Within HSE06 (partly with r2SCAN force constants) + T-matrix, In substituting for C in 4H-silicon carbide (P6_3mc) (4H polytype, hexagonal (h) C site, charge +1, 2 unpaired electrons) (remark: not checked against measurements; the defect's scattering is probably a little low; a weak resonance can come from the cell's size; leaves out scattering by the defect's spin or reorientation; from a small supercell, whose images affect the defect strongly) is found to have a resonant phonon-scattering frequency of 3.1 THz.
The reaction Zr(acac)2* + Hacac(g) → Zr(acac)3* + H* (on O) at a top Zr atom (originally bonded to 6 O) on bare (-111) surface of monoclinic ZrO2 (1.33 nm² cell) was studied in HSE06-D3(BJ)//r2SCAN+rVV10 (remark: not checked against measurements; a state may be metastable; crowded by its periodic images; the last uptake includes an O atom's return to its site), where its reaction energy of the ligand's uptake equals -0.34 eV.
selenium-doped InAs (F-43m) with a dopant concentration of 5.6×10²⁰ atoms/cm³ (3.12% of the arsenic replaced) (periodic array of neutral dopants, at the undoped r2SCAN+rVV10 lattice, no spin-orbit coupling) was studied in r²SCAN (remark: not checked against measurements), where its band velocity relative to the undoped band's (corrected for the array's band folding, at the Fermi surface) equals 0.99, its spectral weight kept by the unfolded band (at the Fermi surface) equals 95 %, its share of the band on Se (at the Fermi surface) equals 1.7 % and its share of the band on the replaced atom before doping (at the Fermi surface) equals 1.1 %.
the O-doped Σ7 (321)[-111] symmetric tilt grain boundary of bcc W (1.06 solute atoms per nm²) was studied in GGA-PBEsol (remark: the same calculation in r2SCAN missed its lab check), where its segregation energy from its most stable site in bulk W (negative if bound) (most stable site) equals -2.93 eV.
a (201)-oriented nickel monosilicide surface (Pnma) (outer planes as cut: Si/Ni/Ni/Si at depths of 0.0/0.1/0.9/1.0 Å, axes: 5.2 × 3.4 × 5.6 Å) was studied in r2SCAN+rVV10//rev-vdW-DF2 (remark: not checked against measurements), where its surface energy equals 2.57 J/m2.
P2 adsorbed on Si-terminated Mo3Si(110) was studied in optB88-vdW//rev-vdW-DF2 (remark: the same calculation in rev-vdW-DF2 missed its lab check; a bond is so stretched that an adsorbate may be little more than its pieces), where its formation energy (against PH3(g) and H2(g)) equals -2.28 eV.
The reaction NMe2* → MeN=CH2* + H* (ligand's decomposition on a metal; following HNMe2 → NMe2* + H) on Ru(0001) surface, no adsorbates or surface termination groups (1.01 nm² cell) was studied in r2SCAN+rVV10 (remark: not checked against measurements), where its reaction energy equals -0.33 eV.
the reaction SiCl(CH3)2* → SiClCH3* + CH3* on Ni(111) was studied in r2SCAN+rVV10//rev-vdW-DF2 (remark: the same calculation in rev-vdW-DF2 missed its lab check), where its activation barrier from the adsorbed reactant equals 0.51 eV.
Within ωB97M-V//ωB97X-D3(BJ), the gas-phase dissociation CoMe(CO)3⁺ → Co(CO)3 + CH3⁺ (remark: not checked against measurements; the double hybrid and the other functionals disagree) is found to have a dissociation energy at 0 K of 4.29 eV.
Within r²SCAN, an O vacancy holding one H in amorphous Ga-Zn oxide (Ga:Zn = 5:1) (charge +1, with H bonded to Ga at 1.56 Å, and 2.53 Å from the nearest O) (remark: a learned potential made the glass; this method's wavenumbers just missed their lab check) is found to have a highest harmonic wavenumber of H of 1914 cm-1 and a Bader charge of H of -0.42 e.
the gas-phase dissociation Ta(NtBu)H2⁻ → TaH2⁻ + NtBu was studied in ωB97M-V//ωB97X-D3(BJ) (remark: not checked against measurements; a ground state's spin is unsure), where its dissociation energy at 0 K equals 6.27 eV.
Within PBEsol + Kubo-Greenwood, iridium atoms randomly occupying aluminum lattice sites in IrAl (Pm-3m) (11.8 per 100 lattice sites, or 24% of the Al sites, atoms at rest, averaged over directions) (remark: not checked against measurements; spin-orbit coupling, which is left out, would probably raise it; a cell changed shape, which a film might not allow) is found to have a residual resistivity of 191 μΩ cm and a residual resistivity per defect concentration of 16 μΩ cm per % of sites.
Within scalar-relativistic r2SCAN, a two-atom system of uncharged Si and Rh in free space (lowest electronic state found) is found to have an energy of the next electron configuration found above the lowest (0.3 Å apart) of 0.94 eV, an energy of the next electron configuration found above the lowest (0.35 Å apart) of 0.60 eV, an energy of the next electron configuration found above the lowest (0.4 Å apart) of 0.69 eV, an energy of the next electron configuration found above the lowest (0.45 Å apart) of 0.84 eV, an energy of the next electron configuration found above the lowest (0.6 Å apart) of 0.17 eV and an energy of the next electron configuration found above the lowest (0.7 Å apart) of 0.11 eV.
Within r2SCAN+rVV10, the band of the bend of AsH bonded to Al and C (mixed with the skeletal bend at C bonded to As and three C; the lower in wavenumber of 2 such; one mode per cell) at the reacting site after the step AsH2C(CH3)3(g) → AsHC(CH3)3* + H* (at two bonded surface atoms (bare Al and bare As)) on clean AlAs(110) (1.4 nm² cell) (remark: the product may have lower forms) is found to have a share of the named motion in the band of 64 %.
Within harmonic transition-state theory on RPBE//rev-vdW-DF2, the reaction Ir(acac)(CO)2* → Ir(CH3C(O)CC(CH3)O)(CO)2* + H* on Ir(111) precovered with 5.6 CO per nm² (1.61 nm² cell, acac: acetylacetonate) (remark: the reactant is unbound in this method, so this means little) is found to have a log10 of the forward rate constant in s⁻¹ (200 °C) of -9.1, a log10 of the forward rate constant in s⁻¹ (300 °C) of -5.4 and a log10 of the forward rate constant in s⁻¹ (400 °C) of -2.7.
Within scalar-relativistic Hartree-Fock, a two-atom system of uncharged Cl and Rb in free space (lowest electronic state found, relative to the separate atoms) (remark: not checked against measurements) is found to have an interaction energy (0.2 Å apart) of 11530.4 eV, an interaction energy (0.25 Å apart) of 7061.3 eV, an interaction energy (0.3 Å apart) of 4605.0 eV, an interaction energy (0.35 Å apart) of 3181.7 eV, an interaction energy (0.4 Å apart) of 2303.4 eV and an interaction energy (0.45 Å apart) of 1687.6 eV.